{"formula": "Nb3AlO6", "sg": "P6322", "case": "(0001) facet", "xc": "r2SCAN", "remark": "may be polar", "surface energy [J/m²]": 1.7}
{"formula": "OsTeSe", "sg": "P213", "case": "(110) facet", "xc": "r2SCAN", "surface energy [J/m²]": 1.3}
{"formula": "Nb2Cd2O7", "sg": "I-42d", "case": "(110) facet", "xc": "r2SCAN", "surface energy [J/m²]": 1.4}
{"formula": "Hf3GeSi5", "sg": "Cmcm", "case": "(110) facet", "xc": "r2SCAN", "surface energy [J/m²]": 1.5}
{"formula": "LaPb4Te5", "sg": "I4/mmm", "case": "(001) facet", "xc": "r2SCAN", "surface energy [J/m²]": 0.2}
{"formula": "TiZrSc3N5", "sg": "I4mm", "case": "(001) facet", "xc": "PBEsol", "surface energy [J/m²]": 1.4}
{"formula": "Ni5La", "sg": "P6/mmm", "case": "(21-31) facet", "xc": "LDA", "surface energy [J/m²]": 2.2}
{"formula": "CuCd2GaTe4", "sg": "I-42m", "case": "(001) surface", "xc": "r²SCAN+rVV10", "surface energy [J/m²]": 0.5}
{"formula": "PrCaGe3", "sg": "Cmcm", "case": "(111) facet", "xc": "r2SCAN", "surface energy [J/m²]": 0.6}
{"formula": "Bi2Ca2O7", "sg": "P3121", "case": "(10-12) facet", "xc": "r2SCAN", "remark": "may be polar", "surface energy [J/m²]": 1.1}
{"formula": "GaCu3Ni", "sg": "Cm", "case": "(20-1) facet, spin-paired calculation", "xc": "r2SCAN", "surface energy [J/m²]": 1.7}
{"formula": "AgBi2O6P", "sg": "Pna21", "case": "(310) facet", "xc": "r²SCAN+rVV10", "surface energy [J/m²]": 0.7}
{"formula": "Ta3TiLiN5", "sg": "Cmcm", "case": "(010) facet", "xc": "r2SCAN", "surface energy [J/m²]": 2.3}
{"formula": "CuAu-type IrNb", "case": "(201) facet", "xc": "PBEsol", "surface energy [J/m²]": 2.9}
{"formula": "Mg3Cu6As4S12", "sg": "R3", "case": "(02-21) facet", "xc": "r2SCAN", "surface energy [J/m²]": 0.5}
{"formula": "Zn6Cu23PtY6", "sg": "P3m1", "case": "(0001) facet", "xc": "PBEsol", "surface energy [J/m²]": 1.5}
{"formula": "Ru4Nd3CaO12", "sg": "Pm", "case": "(101) facet", "xc": "r2SCAN", "surface energy [J/m²]": 1.6}
{"formula": "ZnLa2O4", "sg": "I4/mmm", "case": "(105) facet", "xc": "r2SCAN", "surface energy [J/m²]": 0.8}
{"formula": "Ir2ScSi2", "sg": "I4/mmm", "case": "(105) facet", "xc": "r2SCAN", "surface energy [J/m²]": 1.9}
{"formula": "GaZr2Si3", "sg": "Amm2", "case": "(111) facet", "xc": "r2SCAN", "surface energy [J/m²]": 1.5}
{"formula": "HgCuTeI", "sg": "Pmma", "case": "(011) facet", "xc": "r²SCAN+rVV10", "surface energy [J/m²]": 0.3}
{"formula": "La6Cu5Sb8", "sg": "P2221", "case": "(121) surface", "xc": "r2SCAN", "surface energy [J/m²]": 0.9}
{"formula": "CuGeO3", "sg": "P21/m", "case": "(001) facet", "xc": "r²SCAN+U+rVV10", "surface energy [J/m²]": 0.3}
{"formula": "V9Cu15O32", "sg": "C2/m", "case": "(111) facet", "xc": "r2SCAN", "surface energy [J/m²]": 0.7}